Computed values

Hg2Ge2AsP3 (C2, #5)
functional: r²SCAN
energy above hull: 22 meV/atom
cohesive energy: 2.72 eV/atom
density: 6.42 g/cm³
formation energy with spin-orbit coupling: -0.024 eV/atom

CaB2C6 (Fmm2, #42)
functional: r²SCAN
energy above hull: 42 meV/atom
cohesive energy: 6.89 eV/atom
density: 2.17 g/cm³